| compound | symmetry | system | functional | remark | result |
|---|---|---|---|---|---|
| o-hafnium oxide | Pca21 | silicon on the hafnium site, net spin moment: 1 μB for charge -1, 0 μB for charge -2 | HSE06 hybrid DFT | - | ΔQ in the one-dimensional configuration coordinate diagram (-1/-2) 2.43 amu^½ Å; ΔR_max between charge states -1 and -2 0.16 Å |
| manganese substituted for ruthenium at the coincidence-site-lattice (CSL) interface of RuAl(110) and Ti(0001) | - | 1 solute per 1.26 nm², 10:18 surface unit cell match, twist angle 5.3°, Ti strain -2.2% and -4.2% | r2SCAN meta-GGA | not checked against measurements; an idealized interface, with no sites tried inside the Ti; the conductor would break within itself first | fracture-surface segregation energy of a substitutional solute relative to bulk RuAl, solute on the RuAl side (negative if bound) -0.56 eV |
| reaction Ni(EtCp)2(g) + 4 AlH3(N(CH3)3)(g) → NiAl3(s) + Al(EtCp)(g) + EtCpH(g) + 4 N(CH3)3(g) + 11/2 H2(g) | - | EtCpH: 1-ethylcyclopentadiene | rev-vdW-DF2 | this method missed its lab check, putting depositions too far uphill | ΔE_elec of reaction -1.75 eV; reaction free energy ΔG(T = 200 °C, pi = 1 bar for each gas) -5.75 eV; reaction free energy ΔG(T = 300 °C, pi = 1 bar for each gas) -6.54 eV; reaction free energy ΔG(T = 400 °C, pi = 1 bar for each gas) -7.33 eV |
| amorphous GeS2 | - | one Xe atom, at one cell's bottleneck, centred 2.39 Å from the nearest atom of the undisturbed glass, closest contact Xe to S 3.21 Å | r2SCAN+rVV10 | a learned potential made the glass; the top is approximate, as no saddle converged | diffusion jump length λ 5.4 Å; max net atomic shift over the hop (glass atoms only) 1.5 Å; single-hop migration barrier from the shallower site (coarser settings) 0.40 eV; ETS − E(deeper site) for that single hop at coarser settings 0.45 eV |
| interstitial H near the interface of HfO2 on Ge(001) | - | 5.3 Å into the Ge from interface 2, the lower (001) face of Ge against HfO2, bonded to 2 Ge at charge +1, bonded to 1 Ge at charge -1 | HISS | one site in one model; a metastable level in HSE06; the same calculation in HSE06 missed its lab check | (0/-1) charge transition level above the Ge VBM 0.51 eV |
| Al2Y | Fd-3m | interstitial N next to a vacancy of Y | DFT (PBEsol) | not checked against measurements | formation energy relative to the most stable N site in the extreme Al-rich limit, where a native defect has zero formation energy 0.86 eV; formation energy relative to the most stable N site in the extreme Y-rich limit, where a native defect has zero formation energy 3.25 eV; formation energy above that of the most favorable N site, for chemical potentials at the middle of their allowed range 2.06 eV |
| β-gallium oxide | C2/m | zinc–germanium defect pair (Zn_Ga–Ge_Ga), ground-state structure at each charge state q | r2SCAN meta-GGA | not checked against measurements | P_min (q = 0), lowest principal value of the elastic dipole tensor Pij (P > 0 for expansion) 1.3 eV; second-largest principal component of the elastic dipole tensor for charge state 0 (positive if the defect expands the lattice) 1.5 eV; maximum eigenvalue of the elastic dipole tensor Pij for q = 0 (positive = expansive) 1.7 eV |
| MoSi2(10-11) surface reaction SiBrI3* → SiI3* + Br* (hexagonal crystal structure, Si-terminated slab) | - | - | harmonic transition-state theory on rev-vdW-DF2 | this method missed its lab check on barriers; the surface itself rearranges; an adsorbate has partly split | log₁₀(k_−1/s⁻¹), reverse step, per site with θ = 1 for each reacting adsorbate, T = 300 °C -7.1 |
| (0001) face of beta-Si3N4 bearing 6.0 OH and 6.0 NH species per square nanometre | - | F atom (bonded to Mo; accepting 2 H bonds from N) of intact adsorbed MoF6, θ = 0.67 nm⁻² | r2SCAN ΔSCF on r2SCAN+rVV10 geometries | not checked against measurements; the surface is metastable, as it has a lower form; a bond of the surface opens; less sure, as electrons probably drifted into a level that the hole pulls down | F 1s core-level shift (CLS) from the line of F bound to Mo in gas-phase MoF6 -3.50 eV; final-state contribution to the F 1s core-level shift relative to F bonded to Mo in gas-phase MoF6 -1.23 eV |
| 4.9 nm⁻² single-silanol α-cristobalite SiO2(101) modified by 0.6 nm⁻² HF | - | recoil ejection of SiF from the surface, SiF launched as a whole with 27.94 eV along the outward normal, its Si having 3 bonds to surface O and lying 3.13 Å below the outermost atom, 1.63 nm² surface cell, T = 0 K, single trajectory | r2SCAN molecular dynamics | - | atomic-sphere magnetic moment of the SiF group at t = 5.08 fs 0.00 μ_B; atomic-sphere magnetic moment of the SiF group at t = 10.34 fs 0.00 μ_B; atomic-sphere magnetic moment of the SiF group at t = 16.95 fs 0.30 μ_B; atomic-sphere magnetic moment of the SiF group at t = 24.15 fs 0.25 μ_B; atomic-sphere magnetic moment of the SiF group at t = 32.2 fs 0.07 μ_B; atomic-sphere magnetic moment of the SiF group at t = 41.64 fs 0.01 μ_B |
| unpassivated (110) face of rutile-structured TiO2 | - | ordered monolayer of the sulfonic acid C4H10O3S (R-SO3H → RSO3* + H*, R = butyl, H* on a surface anion), surface density 2.61 molecules per nm², 1 in each cell | rev-vdW-DF2 | not checked against measurements; sensitive to the slab's thickness | energy change per molecule on reaction of the gas with the uncoated surface (negative if energy is released) -2.45 eV; reaction energy per unit area relative to the uncoated surface and gas-phase molecules (negative = favorable) -6.4 eV/nm² |
| amorphous In-Ga-Zn oxide (In:Ga:Zn = 2:1:3) | - | O atom (neighbours Zn at 1.94 Å (which has 4 O), In at 2.14 Å (5 O), In at 2.18 Å (6 O), In at 2.32 Å (4 O); 3.45 Å from the defect) at an O vacancy holding one H (charge -1; as H on metal; the missing O was bonded to 2 In and 2 Zn; nearest metals Zn at 1.5 Å, In at 1.7 Å, Zn at 2.1 Å, In at 2.5 Å and In at 3.5 Å) | HSE06 ΔSCF on r2SCAN geometries | not checked against measurements; a learned potential made the glass; it may ionize in a larger cell; metals trap two of the electrons, and in HSE06 such forms are almost never as stable as charge +1; without the cell's charged background, about 0.2 eV higher per unit of positive charge | core-electron binding energy shift ΔCEBE of O 1s from the O mean in the defect-free film -0.02 eV |
| clean (110)-oriented GaAs surface | - | surface Ga atom (bonded to 3 As, and to F of the adsorbate; 2.4 Å below the adsorbate-free surface's top heavy atom) beside reacted ClF3 (split into Cl (on As), F (on As) and 2 × F (on Ga)), θ = 0.74 nm⁻² | r2SCAN on r2SCAN+rVV10 geometries | other products may be lower | initial-state Bader charge of Ga (no core hole) 0.99 e; net Bader charge of the core-ionized gallium atom, core-hole charge included 0.96 e |
| thermal ALD of TiSi2 on Si/Ti-terminated C54-TiSi2(131) (axes a < b < c) from Ti(CH3)2Cp2, then Si3H8 | - | doses: 10 Pa for 2 s then 100 Pa for 10 s, with 5 s purges | a mean-field microkinetic model on rev-vdW-DF2 (worse than guessing on published processes) | this model missed its lab check; the model has no sink for the precursor's carbon, so any that stays limits growth; saturation is unsure, as dense layers rebuild the surface; no growth of TiSi2, with solid C favoured; that may be false, as this functional puts deposition too far uphill; not yet steady | net growth per cycle of silicon at a deposition temperature of 300 °C 0.00 atoms/nm²; net growth per cycle of titanium at a deposition temperature of 300 °C 0.00 atoms/nm² |
| diamond cubic Si | Fd-3m | Pt on Si's site next to interstitial Li, net spin 0 μB at charge +1 and 1 μB at charge 0 | r2SCAN meta-GGA | the spin is unsure; such values missed their lab check | E(q = +1, Req of q = 0) − E(q = +1, Req of q = +1) 0.08 eV; Huang–Rhys S of the final charge state +1 after a vertical transition at the geometry of charge state 0 4.1; ħω_eff, charge state q = +1, along the +1/0 configuration coordinate 19 meV; E(q = 0, Req of q = +1) − E(q = 0, Req of q = 0) 0.08 eV; Huang–Rhys S of the final charge state 0 after a vertical transition at the geometry of charge state +1 4.1; ħω_eff, charge state q = 0, along the +1/0 configuration coordinate 19 meV |
| amorphous oxide with a metal composition of In:Ga:Zn = 3:2:1 | - | In atom (bonded to 6 O at 2.09 to 2.30 Å), quenched, defect-free, sample ID 4 | r2SCAN meta-GGA | such values missed their lab check, which had only other elements; a learned potential made the glass | nuclear quadrupole interaction constant C_Q(¹¹⁵In) -166 MHz; η (EFG) 0.59 |
| HZO | Pc | oxygen–tantalum defect pair (O_i–Ta_Hf), polar orthorhombic phase, Hf and Zr in alternate (001) planes, charge -2, spin 1/2, about C1 symmetry, nucleus: Hf with 8 O at 2.10 to 2.59 Å, 3.32 Å from the atom with the most spin | HSE06 hybrid DFT | hardly checked against measurements for such a metal; the isotropic part lacks core polarization | Hf-177 isotropic HFCC -6.72 MHz; ¹⁷⁷Hf dipolar HFC A_dip (A∥ = A_iso + 2A_dip) 0.97 MHz |
| gas-phase dissociation Co(CO)2(NO)(py) → Co(CO)2(py) + NO | - | py: pyridine | ωB97M-V//ωB97X-D3(BJ) | not checked against measurements; spin-contaminated | dissociation energy at 0 K 1.77 eV |
| amorphous oxide with a metal composition of In:Ga:Zn = 2:2:1 | - | In atom (with a share of the trapped electrons; neighbours O at 2.07, 2.26, 2.37 and 2.56 Å; nearest metal In at 2.82 Å; 3.34 Å from the defect) at interstitial H (charge -1; as a hydroxyl; nearest metals In at 2.6 Å, Ga at 2.7 Å, In at 2.8 Å, Ga at 2.8 Å and In at 2.8 Å) | HSE06 ΔSCF on r2SCAN geometries | not checked against measurements; a learned potential made the glass; metals trap two of the electrons, and in HSE06 such forms are almost never as stable as charge +1; includes a lasting rearrangement of the glass; without the cell's charged background, about 0.2 eV higher per unit of positive charge | core-electron binding energy shift ΔCEBE of In 3d from the In mean in the defect-free film -0.52 eV |
| HfSiO4 | I41/amd | B on Si's site, net spin 2 μB at charge +1 and 1 μB at charge 0 | HISS | the same atoms are lower as another defect; such values missed their lab check | vertical emission energy for recombination of a conduction band electron with the defect in charge state +1 5.32 eV; vertical photoionisation energy for hole release from charge state +1 2.88 eV |
| alpha-Al2O3 | R-3c | La on Al's site next to a vacancy of O, charge +1, spin 1/2, about C1 symmetry, nucleus: Al with 5 O at 1.74 to 1.98 Å, 3.86 Å from the atom with the most spin | HSE06 hybrid DFT | - | e²qQ/h of ²⁷Al 6.47 MHz; quadrupole asymmetry parameter 0.68; N↑ − N↓ in the atom's Voronoi cell 0.065 electrons; l = 0 projected spin population in the atom's PAW sphere 0.003 electrons; net p-electron spin within the atom's projector augmented-wave sphere 0.006 electrons; Nd↑ − Nd↓ in the atom's PAW sphere 0.004 electrons |
| w-aluminum nitride | - | vacancy–boron defect pair (v_Al–B_Al), defect charge -2, C1 point symmetry | HSE06 at r2SCAN's lattice | - | d_min(B–N) at the defect 1.591 Å |
| initially clean GaN(10-10) with 1.0 adsorbed HBr molecules per nm² | - | periodic surface cell, 0.99 nm² in area | r2SCAN+rVV10 | - | average Bader charge on added Br atoms coordinated to 1 Ga -0.58 e; mean length of the Br-Ga bonds formed by added Br with Ga coordination number 1 2.314 Å |
| reactant complex for gas-phase abstraction from Ta(CH3O)5 by atomic oxygen to give Ta(CH3O)4(HCHO) and OH | - | S = 1 | ωB97X-D3(BJ) | - | entropy relative to the separated reactants at 298 K and 1 bar -111.2 J/(mol K); length of the extra tantalum-oxygen bond connecting the two reaction partners 2.07 Å; MBO of the extra Ta–O bond between the two reactants 0.71; r(O–O) for the extra bond between the two reactant fragments 2.17 Å; O-O Mayer index, additional bond between the reaction partners 0.32; net Hirshfeld charge on the first reactant moiety 0.14 e |